At the transition-state theory on HSE06-D3(BJ)//r²SCAN+rVV10 level, the reaction C10H23Si* + H2 → C10H24Si + H* at a full inhibitor layer of (dimethylamino)dimethyl(octyl)silane (bound by SiMe2(nOct)(NMe2) + H* → SiC10H23* + C2H7N; 2.8 per nm²) on a-SiO$_2$ with a surface OH coverage of 4.1 per nm² (cell footprint 1.45 nm², gas pressure set to 10 Pa) (remark: r2SCAN+rVV10 missed its lab check on layers' densities and losses; one patch of a glass that a learned potential made; the reference surface relaxed to a lower form; the slab has a lower form) shows an Arrhenius desorption energy E$_{des}$ of the gaseous product, T = 250 °C of 1.02 eV and a log10 k$_{des}$ (k$_{des}$ in s⁻¹) for the gaseous product at 250 °C of 9.5.

According to transition-state theory on HSE06-D3(BJ)//r²SCAN+rVV10, the reaction Hf(NMe2)4 → HfC8H24N4(H)* (in which the surface's O-H bond parts, with what it took from the surface in brackets; Hf(NMe2)4 = tetrakis(dimethylamido)hafnium) at a full inhibitor layer of butanoic acid (bound by nPrCOOH + OH* → C4H7O2* + H2O; 5.0 per nm²) on a-HfO$_2$ with a surface OH coverage of 6.7 per nm² (cell footprint 1.19 nm², gas pressure set to 10 Pa) (remark: not checked against measurements; a higher saddle may lie on the way; a surface atom is drawn up, over an unknown barrier; an unconfirmed saddle; one patch of a glass that a learned potential made; with estimated vibrations) has a decadic logarithm of the rate coefficient in s⁻¹ for reaction out of the adsorbed state at 250 °C of -24.0.

At the transition-state theory on rev-vdW-DF2//r²SCAN+rVV10 level, the reaction Hf(NMe2)4 → Hf(NMe2)3* + NMe2* (Hf(NMe2)4 = tetrakis(dimethylamido)hafnium) at a full inhibitor layer of pyridine (bound by pyridine → C5H4N* + H*; 2.0 per nm²) on amorphous MoO3 with 4.1 OH per nm² (a model of molybdenum's native oxide) (1.46 nm² cell, gas at 10 Pa) (remark: not checked against measurements; a surface atom is drawn up, over an unknown barrier; from a constrained structure, not a true saddle; its electronic state is in doubt; one patch of a glass that a learned potential made; with estimated vibrations) shows a decadic logarithm of the rate coefficient in s⁻¹ for reaction out of the adsorbed state at 250 °C of 8.7.

At the transition-state theory on optB88-vdW//r²SCAN+rVV10 level, the reaction Ru(EtCp)(NC4H4) → C11H12NRu* + H* (by C-H scission, on the surface's metal atoms; Ru(EtCp)(NC4H4) = (ethylcyclopentadienyl)(pyrrolyl)ruthenium) at a full inhibitor layer of aniline (bound by aniline → C6H6N* + ½ H2; 4.5 per nm²) on bare (100) face of TiN (cell footprint 1.78 nm², gas pressure set to 10 Pa) (remark: not checked against measurements; from a constrained structure, not a true saddle; the inhibitors move aside, over an unknown barrier; with estimated vibrations) shows a log10 of the reactive sticking coefficient at 250 °C of -43.3.

According to transition-state theory on r²SCAN+rVV10, the reaction [C2H3O2]* + Ru(acac)2(CO)2 → [C2H3O2]Ru(acac)2(CO)* + CO (Ru(acac)2(CO)2 = bis(acetylacetonato)dicarbonylruthenium) at a full inhibitor layer of acetic acid (bound by AcOH → C2H3O2* + ½ H2; 7.6 per nm²), less one molecule per cell, on Ru(0001) (clean surface) (cell footprint 1.57 nm², gas pressure set to 10 Pa) (remark: not checked against measurements; an unconfirmed saddle; the top may be a constrained point on the way into the layer; with estimated vibrations) has a k$_B$ T² d ln k/dT for the reaction from the adsorbed state at 250 °C of 2.93 eV, a log₁₀ of the Arrhenius prefactor for the surface reaction starting from the adsorbed state, in s⁻¹, at 250 °C of 11.4, a decadic logarithm of the rate coefficient in s⁻¹ for reaction out of the adsorbed state at 250 °C of -16.8, a log10 k$_r$ (reverse reaction, k$_r$ in s⁻¹) at 250 °C of 2.9 and a log10 of the reactive sticking coefficient at 250 °C of -27.5.

At the transition-state theory on optB88-vdW//r²SCAN+rVV10 level, the reaction [C4H10O3P]H* + Hf(NMe2)4 → [C4H10O3P]Hf(NMe2)3* + HNMe2 (Hf(NMe2)4 = tetrakis(dimethylamido)hafnium) at a full inhibitor layer of butylphosphonic acid (bound by BuPO3H2 + OH* → PC4H10O3* + H2O; 4.5 per nm²), less one molecule per cell, on hydroxylated ($\bar{1}$11) surface of monoclinic ZrO$_2$, with 4.5 bridging OH groups per nm² (cell footprint 1.33 nm², gas pressure set to 10 Pa) (remark: not checked against measurements; a chelated product may be lower; the reference layer relaxed to a lower form; the top may be a constrained point on the way into the layer; with estimated vibrations) shows a log10 of the site-normalized net reaction rate in s⁻¹ at 150 °C, with competing channels neglected of 4.1, a log10 of the site-normalized net reaction rate in s⁻¹ at 250 °C, with competing channels neglected of 4.0 and a log10 of the site-normalized net reaction rate in s⁻¹ at 350 °C, with competing channels neglected of 3.4.

At the transition-state theory on r²SCAN+rVV10 level, the reaction [C4H9O3P]H* + Hf(NMe2)4 → [C4H9O3P]Hf(NMe2)3* + HNMe2 (Hf(NMe2)4 = tetrakis(dimethylamido)hafnium) at a full inhibitor layer of butylphosphonic acid (bound by BuPO3H2 → PC4H10O3* + ½ H2; 5.4 per nm²), less one molecule per cell, on Co(0001) (clean surface) (cell footprint 1.47 nm², gas pressure set to 10 Pa) (remark: not checked against measurements; an unconfirmed saddle; with estimated vibrations) shows a k$_B$ T² d ln k/dT for the reaction from the adsorbed state at 250 °C of 1.52 eV, a log₁₀ of the Arrhenius prefactor for the surface reaction starting from the adsorbed state, in s⁻¹, at 250 °C of 9.9, a decadic logarithm of the rate coefficient in s⁻¹ for reaction out of the adsorbed state at 250 °C of -4.8, a log10 k$_r$ (reverse reaction, k$_r$ in s⁻¹) at 250 °C of 10.0 and a log10 of the reactive sticking coefficient at 250 °C of -19.1.

At the transition-state theory on r²SCAN+rVV10 level, HfCl4 adsorbed on a full inhibitor layer of butanethiol (bound by BuSH + OH* → C4H9S* + H2O; 3.8 per nm²) on disordered RuO$_2$ on Ru(0001) with an OH density of 3.8 nm⁻² (ruthenium native-oxide model) (cell footprint 1.57 nm², gas pressure set to 10 Pa) (remark: not checked against measurements; one patch of a glass that a learned potential made; with estimated vibrations) shows a log10 of the equilibrium fractional coverage of the molecular (non-dissociated) precursor state at 250 °C, ignoring its reactions of -1.8.

According to transition-state theory on r²SCAN+rVV10, tricarbonyl(trimethylenemethane)ruthenium adsorbed on a full inhibitor layer of pyridine (bound by pyridine → C5H4N* + ½ H2; 4.2 per nm²), less one molecule per cell, on Pt(111) (clean surface) (cell footprint 1.67 nm², gas pressure set to 10 Pa) (remark: not checked against measurements; it binds more strongly between the inhibitors; with estimated vibrations) has a log10 of the equilibrium fractional coverage of the molecular (non-dissociated) precursor state at 250 °C, ignoring its reactions of -8.6.

At the transition-state theory on r²SCAN+rVV10 level, the reaction O-H* + Ru(EtCp)2 → O-Ru(EtCp)* + EtCpH (Ru(EtCp)2 = bis(ethylcyclopentadienyl)ruthenium) at a full inhibitor layer of aniline (bound by aniline + OH* → C6H6N* + H2O; 3.3 per nm²) on hydroxylated hexagonal La2O3(0001), with 10.0 OH per nm² (1.20 nm² cell, gas at 10 Pa) (remark: not checked against measurements; from a constrained structure, not a true saddle; the slab has a lower form; the surface has many forms, and lower ones may exist; with estimated vibrations) shows a log₁₀ of the Arrhenius prefactor for the surface reaction starting from the adsorbed state, in s⁻¹, at 250 °C of 12.8 and a decadic logarithm of the rate coefficient in s⁻¹ for reaction out of the adsorbed state at 250 °C of -41.6.

At the transition-state theory on rev-vdW-DF2//r²SCAN+rVV10 level, HfCl4 adsorbed on a full inhibitor layer of CF3C2H4SH (bound by CF3C2H4SH → C3H4SF3* + ½ H2; 6.1 per nm²), less one molecule per cell, on Cu(111) (clean surface) (cell footprint 1.48 nm², gas pressure set to 10 Pa) (remark: not checked against measurements; the reference layer relaxed to a lower form; with estimated vibrations) shows a log10 of the equilibrium fractional coverage of the molecular (non-dissociated) precursor state at 250 °C, ignoring its reactions of -10.1.

At the transition-state theory on rev-vdW-DF2//r²SCAN+rVV10 level, MoCl5 adsorbed on a full inhibitor layer of benzenethiol (bound by PhSH → C6H5S* + ½ H2; 2.0 per nm²), less one molecule per cell, on W(110) (clean surface) (cell footprint 1.48 nm²) (remark: not checked against measurements; with estimated vibrations) shows an Arrhenius activation energy for molecular desorption (400 °C) of 6.32 eV, a log10(k$_{des}$/s⁻¹) for molecular desorption at 250 °C of -42.2, a log10(k$_{des}$/s⁻¹) for molecular desorption at 400 °C of -28.6 and a log10(k$_{des}$/s⁻¹) for molecular desorption at 550 °C of -20.0.

At the HSE06-D3(BJ)//r²SCAN+rVV10 level, the reaction Ru(chd)(CO)2* + H2 → Ru(chd)(CO)2(H2) (which leaves the surface) on amorphous Al$_2$O$_3$ with 7.2 OH/nm² after Ru(chd)(CO)$_3$ → Ru(chd)(CO)$_2$* + CO (cell footprint 1.11 nm²) (remark: not checked against measurements; one patch of a glass that a learned potential made; the slab has a lower form) shows an E(adsorbed products) − E(separated reactants) of -0.07 eV, an overall reaction energy, separated reactants to separated products of 0.83 eV and an energy required to desorb the gaseous product of 0.90 eV.

According to transition-state theory on rev-vdW-DF2//r²SCAN+rVV10, the reaction O-H* + Hf(MeCp)2Me(OMe) → O-Hf(MeCp)2(OMe)* + CH4 (Hf(MeCp)2Me(OMe) = methoxo(methyl)bis(methylcyclopentadienyl)hafnium) on a-Si$_2$N$_2$O (NH$_2$: 1.7 nm⁻², OH: 3.4 nm⁻², NH: 3.4 nm⁻²) (cell footprint 1.18 nm², gas pressure set to 10 Pa) (remark: this method missed its lab check on sticking probabilities; its edge-sharing tetrahedra may be unusually reactive; one patch of a glass that a learned potential made; the slab has a lower form; with estimated vibrations) has a decadic logarithm of the rate coefficient in s⁻¹ for reaction out of the adsorbed state at 250 °C of 2.0.

At the r²SCAN+rVV10 level, the reaction BuSH → SH* + C4H9* (BuSH = butanethiol) on bare c-TaN(100) (distorted) (cell footprint 1.54 nm²) (remark: this method missed its lab check on barriers; a structure isn't fully relaxed; its electronic state is in doubt; the ideal slab's distortion is peculiar to this cell) shows an activation barrier from the adsorbed state of 0.79 eV and a transition-state energy relative to the separated reactants of -0.58 eV.

According to optB88-vdW//r²SCAN+rVV10, the reaction MoO2Cl2 → MoO2Cl* + Cl* at a full inhibitor layer of aniline (bound by aniline + OH* → C6H6N* + H2O; 3.6 per nm²), less one molecule per cell, on w-CoO(0001) with a bridging OH density of 5.7 × 10¹⁴ cm⁻² (Co native oxide model) (cell footprint 1.40 nm²) (remark: not checked against measurements; from a constrained structure, not a true saddle; its electronic state is in doubt; the constraint may raise the top; this method nearly closes the oxide's gap) has a transition-state energy relative to the separated reactants of -2.04 eV, an activation barrier from the adsorbed state of 0.15 eV and a ΔE$_{TS}$ = E$_{TS}$(with inhibitor) − E$_{TS}$(without inhibitor), best site on each surface of 0.24 eV.